{"formula": "α-cristobalite SiO2(101) with 4.9 single silanols per nm²", "case": "etch step (*O)3SiH + HF(g) → (*O)3SiF + H2(g) (HF replacing H), 1.63 nm² cell", "xc": "HSE06-D3(BJ)//r2SCAN+rVV10 with a CCSD(T) cluster correction", "remark": "r2SCAN+rVV10 missed its lab check on barriers", "activation energy from the adsorbed state [eV]": 2.05, "relative TS energy (separated reactants = 0) [eV]": 1.42, "ΔE‡_rev (adsorbed products → TS) [eV]": 2.91}